First-principles data

compound & space group & system & theory & remark & isotropic hyperfine interaction with the oxygen-17 nucleus [MHz] & anisotropic part b of the ¹⁷O hyperfine interaction (A∥ = a_iso + 2b) [MHz] & electric quadrupole interaction constant eQV_zz/h of O-17 [MHz] & EFG asymmetry parameter η & integrated spin magnetization in the atom's Voronoi volume [electrons] & net s-electron spin within the atom's projector augmented-wave sphere [electrons] \\
\hline
monoclinic HfO2 & P21/c & F on O's site next to Sn on Hf's site, charge 0, spin 1/2, on the O site with 3 Hf at a mean 2.08 Å, about C1 symmetry, nucleus: O with 3 Hf at 2.13 to 2.21 Å and 1 Sn at 2.21 Å, 2.21 Å from the atom with the most spin & HSE & this charge is never the stable one & -94.7 & -12.9 & -1.23 & 0.33 & 0.092 & 0.011 \\